First-principles data

| Formula | System | Method | Remark | Result |
|---|---|---|---|---|
| gaseous Fe(CO)3⁻ | doublet, anion of: tricarbonyliron | ωB97X-D3(BJ) | a ground state's spin is unsure | E_ZPE 0.636 eV; ω_min (harmonic) 49 1/cm; highest vibrational frequency in the harmonic approximation 2024 1/cm |
| gaseous RhCp | name: (cyclopentadienyl)rhodium | ωB97X-D3(BJ) | - | E_ZPE 2.267 eV |
| gaseous SnH2(NCMe)⁻ | doublet, in loosely held pieces, anion of: (acetonitrile)dihydridotin | ωB97X-D3(BJ) | - | E_ZPE 1.522 eV |
| gaseous SiMe3(OiPr)⁺ | doublet, cation of: isopropoxytrimethylsilane | ωB97X-D3(BJ) | - | E_ZPE 5.672 eV |